Relaxed structures from a DFT study of Ti(NMe2)4 adsorbed on Si(110), with one H on each top Si atom

They can include metastable forms and reference structures, such as a clean host or a free molecule. Learned potentials proposed many of the starting structures, and made any amorphous part.

A slab (C8H48N4Si60Ti), relaxed in r2SCAN+rVV10 with the first 24 atoms held:
121
Lattice="11.531 0 0 0 10.8715 0 0 0 34" pbc="T T F"
H 0 0.874 5
H 3.844 0.874 5
H 7.687 0.874 5
H 1.922 3.203 5
H 5.766 3.203 5
H 9.609 3.203 5
H 0 6.309 5
H 3.844 6.309 5
H 7.687 6.309 5
H 1.922 8.639 5
H 5.766 8.639 5
H 9.609 8.639 5
Si 0 0 6.214
Si 3.844 0 6.214
Si 7.687 0 6.214
Si 1.922 4.077 6.214
Si 5.766 4.077 6.214
Si 9.609 4.077 6.214
Si 0 5.436 6.214
Si 3.844 5.436 6.214
Si 7.687 5.436 6.214
Si 1.922 9.513 6.214
Si 5.766 9.513 6.214
Si 9.609 9.513 6.214
Si 0 1.36 8.129
Si 3.844 1.359 8.129
Si 7.687 1.361 8.128
Si 1.922 2.717 8.127
Si 5.765 2.719 8.13
Si 9.609 2.718 8.13
Si 0 6.796 8.127
Si 3.843 6.796 8.129
Si 7.687 6.794 8.13
Si 1.922 8.155 8.129
Si 5.766 8.154 8.128
Si 9.608 8.153 8.126
Si 3.844 0.002 10.05
Si 7.687 0.005 10.049
Si 1.922 4.075 10.046
Si 9.61 4.077 10.049
Si 0.001 5.434 10.044
Si 3.842 5.436 10.048
Si 7.686 5.433 10.049
Si 1.922 9.516 10.047
Si 5.766 9.516 10.046
Si 9.609 9.516 10.041
Si 0 0.003 10.05
Si 5.762 4.076 10.051
Si -0.001 1.359 11.975
Si 3.842 1.353 11.977
Si 7.687 1.37 11.968
Si 1.923 2.719 11.968
Si 5.76 2.722 11.976
Si 9.612 2.726 11.975
Si 0.002 6.793 11.961
Si 3.841 6.797 11.966
Si 7.687 6.795 11.966
Si 1.92 8.158 11.965
Si 5.766 8.153 11.961
Si 9.61 8.152 11.953
Si 1.925 4.09 13.878
Si 5.764 4.094 13.886
Si 9.615 4.096 13.889
Si 0.005 5.44 13.881
Si 3.843 5.44 13.885
Si 7.689 5.434 13.883
Si 1.912 9.507 13.89
Si 5.772 9.517 13.872
Si 9.601 9.519 13.858
Si 3.84 10.849 13.89
Si 7.686 10.868 13.87
Si 11.526 10.857 13.885
H 9.571 8.621 15.05
H 3.853 0.86 15.097
H 7.692 0.859 15.091
H 11.512 0.86 15.099
H 1.929 3.195 15.076
H 5.762 3.222 15.101
H 9.616 3.221 15.102
H 0.015 6.338 15.076
H 3.838 6.328 15.089
H 7.688 6.312 15.095
H 1.884 8.61 15.088
H 5.807 8.631 15.075
H 3.847 9.09 16.406
H 0.518 4.429 16.742
H 1.943 10.655 16.653
H 11.246 8.115 16.792
H 3.015 4.758 17.003
H 9.656 7.6 17.372
H 10.121 9.313 17.444
C 3.726 8.85 17.474
H 4.079 7.825 17.616
C 10.494 8.285 17.576
C 0.394 4.902 17.729
H 10.972 5.434 17.729
C 1.881 10.346 17.71
N 2.355 8.995 17.899
C 2.759 5.121 18.01
N 1.483 5.8 18.034
H 4.397 9.52 18.033
H 0.843 10.444 18.031
H 2.484 0.197 18.282
H 3.563 5.786 18.338
H 0.327 4.084 18.465
H 2.762 4.248 18.682
Ti 1.36 7.583 18.753
N 11.067 8.079 18.886
H 9.274 7.649 19.907
H 9.764 9.349 19.95
C 10.146 8.317 19.966
N 2.041 7.478 20.536
H 2.833 9.416 20.599
H 1.402 5.498 20.797
H 10.642 8.151 20.922
C 2.736 8.536 21.236
C 1.917 6.287 21.348
H 3.745 8.22 21.543
H 2.903 5.904 21.655
H 2.201 8.831 22.15
H 1.349 6.486 22.268

A slab (C8H48N4Si60Ti), relaxed in r2SCAN+rVV10 with the first 24 atoms held:
121
Lattice="11.531 0 0 0 10.8715 0 0 0 34" pbc="T T F"
H 0 0.874 5
H 3.844 0.874 5
H 7.687 0.874 5
H 1.922 3.203 5
H 5.766 3.203 5
H 9.609 3.203 5
H 0 6.309 5
H 3.844 6.309 5
H 7.687 6.309 5
H 1.922 8.639 5
H 5.766 8.639 5
H 9.609 8.639 5
Si 0 0 6.214
Si 3.844 0 6.214
Si 7.687 0 6.214
Si 1.922 4.077 6.214
Si 5.766 4.077 6.214
Si 9.609 4.077 6.214
Si 0 5.436 6.214
Si 3.844 5.436 6.214
Si 7.687 5.436 6.214
Si 1.922 9.513 6.214
Si 5.766 9.513 6.214
Si 9.609 9.513 6.214
Si -0.001 1.359 8.13
Si 3.844 1.361 8.128
Si 7.687 1.36 8.129
Si 1.921 2.717 8.128
Si 5.766 2.718 8.129
Si 9.609 2.718 8.13
Si -0.001 6.795 8.128
Si 3.843 6.795 8.128
Si 7.688 6.794 8.13
Si 1.922 8.154 8.126
Si 5.766 8.154 8.128
Si 9.608 8.155 8.129
Si 3.845 0.004 10.048
Si 1.921 4.074 10.049
Si 5.764 4.076 10.05
Si 0 5.434 10.045
Si 3.843 5.433 10.044
Si 7.688 5.433 10.049
Si 1.922 9.517 10.041
Si 5.766 9.515 10.045
Si 9.608 9.516 10.047
Si -0.001 0.003 10.052
Si 7.686 0.005 10.051
Si 9.61 4.074 10.051
Si 0 1.354 11.98
Si 3.845 1.358 11.972
Si 7.684 1.366 11.973
Si 1.921 2.717 11.972
Si 5.762 2.728 11.978
Si 9.611 2.719 11.977
Si 0 6.798 11.96
Si 3.842 6.793 11.96
Si 7.687 6.795 11.966
Si 1.923 8.155 11.952
Si 5.764 8.152 11.959
Si 9.608 8.154 11.963
Si 1.921 4.09 13.879
Si 5.759 4.102 13.891
Si 9.612 4.095 13.884
Si 0.004 5.438 13.874
Si 3.834 5.446 13.885
Si 7.689 5.437 13.883
Si 1.925 9.506 13.871
Si 5.768 9.512 13.874
Si 9.602 9.516 13.877
Si 0.002 10.848 13.891
Si 3.844 10.854 13.88
Si 7.684 10.863 13.878
H 0.007 0.846 15.109
H 3.845 0.866 15.087
H 7.682 0.857 15.098
H 1.909 3.209 15.088
H 5.764 3.222 15.101
H 9.615 3.225 15.101
H 0.015 6.325 15.077
H 3.804 6.349 15.078
H 7.701 6.319 15.091
H 1.933 8.597 15.055
H 5.781 8.619 15.073
H 9.581 8.632 15.083
H 3.746 4.371 16.59
H 11.431 8.337 16.585
H 5.631 5.937 16.651
H 3.645 8.757 16.716
H 4.984 9.732 17.338
H 3.347 10.415 17.264
H 11.225 5.928 17.379
H 1.059 9.386 17.419
C 3.917 9.498 17.479
C 3.514 4.64 17.633
C 0.36 8.56 17.56
C 5.381 6.132 17.707
H 2.432 4.549 17.76
N 3.967 5.972 17.955
H 5.705 7.146 17.95
N 1.029 7.406 18.109
H 11.081 8.91 18.221
H 3.996 3.881 18.27
H 5.98 5.43 18.309
C 0.113 6.307 18.323
H 0.612 5.473 18.827
Ti 2.826 7.277 18.792
N 3.647 8.989 18.804
H 10.796 6.611 18.957
H 5.106 10.12 19.822
H 3.498 10.857 19.77
C 4.029 9.897 19.855
N 2.667 6.719 20.611
H 4.284 5.393 20.662
H 3.8 9.461 20.827
H 0.976 7.932 20.884
C 3.498 5.77 21.316
C 1.598 7.23 21.443
H 2.911 4.912 21.68
H 0.951 6.42 21.813
H 3.973 6.229 22.196
H 1.994 7.756 22.325

A slab (C8H48N4Si60Ti), relaxed in r2SCAN+rVV10 with the first 24 atoms held:
121
Lattice="11.531 0 0 0 10.8715 0 0 0 34" pbc="T T F"
H 0 0.874 5
H 3.844 0.874 5
H 7.687 0.874 5
H 1.922 3.203 5
H 5.766 3.203 5
H 9.609 3.203 5
H 0 6.309 5
H 3.844 6.309 5
H 7.687 6.309 5
H 1.922 8.639 5
H 5.766 8.639 5
H 9.609 8.639 5
Si 0 0 6.214
Si 3.844 0 6.214
Si 7.687 0 6.214
Si 1.922 4.077 6.214
Si 5.766 4.077 6.214
Si 9.609 4.077 6.214
Si 0 5.436 6.214
Si 3.844 5.436 6.214
Si 7.687 5.436 6.214
Si 1.922 9.513 6.214
Si 5.766 9.513 6.214
Si 9.609 9.513 6.214
Si 0 1.359 8.13
Si 3.843 1.358 8.129
Si 7.688 1.359 8.126
Si 1.923 2.719 8.13
Si 5.765 2.717 8.125
Si 9.609 2.718 8.129
Si 0.001 6.795 8.127
Si 3.843 6.796 8.129
Si 7.687 6.796 8.129
Si 1.922 8.154 8.129
Si 5.765 8.154 8.131
Si 9.61 8.153 8.128
Si -0.001 -0.001 10.049
Si 1.923 4.079 10.05
Si 5.765 4.079 10.039
Si 9.61 4.08 10.047
Si 0.001 5.436 10.046
Si 7.686 5.439 10.049
Si 9.61 9.509 10.049
Si 3.842 10.869 10.048
Si 7.688 10.869 10.041
Si 3.846 5.44 10.051
Si 1.921 9.51 10.05
Si 5.765 9.512 10.052
Si 5.767 2.715 11.949
Si 3.844 1.358 11.965
Si 7.691 1.36 11.953
Si 11.53 1.36 11.968
Si 1.921 2.718 11.969
Si 9.609 2.722 11.965
Si 3.849 6.797 11.976
Si 7.682 6.795 11.973
Si 11.529 6.788 11.969
Si 1.921 8.149 11.971
Si 5.768 8.166 11.983
Si 9.608 8.15 11.97
Si 3.842 -0.001 13.882
Si 7.702 0.018 13.877
Si 1.92 4.081 13.883
Si 5.761 4.07 13.863
Si 9.598 4.077 13.887
Si 3.845 5.42 13.882
Si 7.68 5.422 13.881
Si 11.526 5.419 13.882
Si 1.925 9.52 13.878
Si 5.778 9.544 13.896
Si 9.609 9.523 13.877
Si 0.002 10.861 13.877
H 5.752 3.158 15.047
H 0.002 0.863 15.09
H 3.818 0.882 15.088
H 7.742 0.933 15.059
H 1.926 3.203 15.095
H 9.561 3.192 15.091
H 0.007 6.313 15.081
H 3.857 6.286 15.102
H 7.674 6.296 15.095
H 9.605 8.648 15.091
H 1.926 8.65 15.095
H 5.781 8.668 15.109
H 5.975 0.403 16.501
H 11.291 2.758 16.57
H 7.117 4.042 16.849
H 10.316 5.016 16.784
H 8.234 10.219 16.844
H 5.468 4.338 17.42
C 6.066 0.831 17.512
H 5.529 1.781 17.521
C 10.966 2.549 17.601
H 6.723 5.58 17.631
H 10.749 1.479 17.664
C 6.531 4.496 17.66
C 10.07 4.752 17.826
N 7.447 1.016 17.888
C 8.18 10.643 17.859
N 9.815 3.338 17.969
H 9.201 5.338 18.128
H 5.548 0.139 18.196
H 9.205 10.78 18.215
H 0.294 2.758 18.259
H 10.925 5.072 18.443
H 7.707 9.882 18.501
Ti 8.221 2.575 18.73
N 6.896 3.916 18.933
H 5.109 4.364 19.957
C 6.198 4.493 20.051
H 6.389 5.574 20.131
N 8.721 2.019 20.488
H 7.109 0.684 20.634
H 10.429 3.217 20.658
H 6.522 4.019 20.978
C 7.963 1.028 21.221
C 9.867 2.484 21.237
H 8.58 0.152 21.474
H 10.543 1.655 21.494
H 7.581 1.437 22.168
H 9.562 2.956 22.183

A slab (C8H48N4Si60Ti), relaxed in r2SCAN+rVV10 with the first 24 atoms held:
121
Lattice="11.531 0 0 0 10.8715 0 0 0 34" pbc="T T F"
H 0 0.874 5
H 3.844 0.874 5
H 7.687 0.874 5
H 1.922 3.203 5
H 5.766 3.203 5
H 9.609 3.203 5
H 0 6.309 5
H 3.844 6.309 5
H 7.687 6.309 5
H 1.922 8.639 5
H 5.766 8.639 5
H 9.609 8.639 5
Si 0 0 6.214
Si 3.844 0 6.214
Si 7.687 0 6.214
Si 1.922 4.077 6.214
Si 5.766 4.077 6.214
Si 9.609 4.077 6.214
Si 0 5.436 6.214
Si 3.844 5.436 6.214
Si 7.687 5.436 6.214
Si 1.922 9.513 6.214
Si 5.766 9.513 6.214
Si 9.609 9.513 6.214
Si 0 1.359 8.13
Si 3.845 1.358 8.129
Si 7.688 1.359 8.129
Si 1.923 2.716 8.126
Si 5.766 2.718 8.128
Si 9.609 2.718 8.129
Si 0 6.796 8.127
Si 3.845 6.796 8.128
Si 7.688 6.794 8.131
Si 1.922 8.154 8.129
Si 5.767 8.154 8.129
Si 9.609 8.153 8.128
Si 7.689 0.001 10.049
Si 1.922 4.078 10.04
Si 5.766 4.079 10.046
Si 9.61 4.077 10.047
Si 0 5.437 10.045
Si 3.844 5.438 10.047
Si 1.923 9.514 10.048
Si 9.609 9.511 10.047
Si -0.001 10.87 10.049
Si 3.847 10.869 10.049
Si 7.689 5.436 10.052
Si 5.769 9.511 10.051
Si 0 1.358 11.969
Si 3.845 1.357 11.967
Si 7.689 1.365 11.967
Si 1.923 2.716 11.954
Si 5.764 2.72 11.964
Si 9.613 2.722 11.969
Si 0.003 6.795 11.965
Si 3.844 6.798 11.967
Si 7.69 6.785 11.981
Si 1.922 8.157 11.968
Si 5.77 8.151 11.972
Si 9.609 8.152 11.967
Si 7.684 -0.001 13.877
Si 1.928 4.08 13.862
Si 5.761 4.082 13.877
Si 9.624 4.082 13.886
Si 0.009 5.428 13.874
Si 3.844 5.428 13.875
Si 7.694 5.414 13.898
Si 1.92 9.519 13.883
Si 5.766 9.522 13.881
Si 9.605 9.527 13.872
Si 0 10.865 13.885
Si 3.842 10.863 13.881
H 0.002 0.869 15.099
H 3.842 0.865 15.095
H 7.684 0.874 15.092
H 1.94 3.18 15.053
H 5.726 3.194 15.079
H 9.662 3.197 15.088
H 0.017 6.304 15.083
H 3.837 6.296 15.094
H 7.689 6.293 15.108
H 1.92 8.642 15.094
H 9.592 8.643 15.077
H 5.771 8.651 15.097
H 7.707 3.267 16.414
H 11.049 7.952 16.693
H 9.54 1.689 16.792
H 0.304 4.18 16.798
H 8.536 7.654 17.037
H 1.901 4.718 17.342
H 1.429 3.013 17.503
C 7.817 3.607 17.455
H 7.515 4.657 17.491
C 1.061 4.048 17.584
H 0.604 6.938 17.659
C 11.19 7.484 17.679
C 9.595 2.057 17.829
N 9.17 3.436 17.927
N 10.097 6.604 18.017
C 8.829 7.3 18.037
H 7.099 3.027 18.058
H 10.624 1.941 18.176
H 8.957 1.395 18.436
H 8.031 6.649 18.405
H 11.287 8.305 18.409
H 8.864 8.18 18.698
Ti 10.202 4.831 18.761
N 0.494 4.321 18.885
H 2.3 4.771 19.874
H 1.786 3.083 20.001
C 1.419 4.12 19.97
N 9.537 4.968 20.548
H 8.597 3.099 20.627
H 10.331 6.895 20.792
H 0.932 4.339 20.92
C 8.755 3.978 21.253
C 9.75 6.155 21.347
H 7.771 4.375 21.545
H 8.798 6.621 21.642
H 9.257 3.654 22.178
H 10.295 5.922 22.274
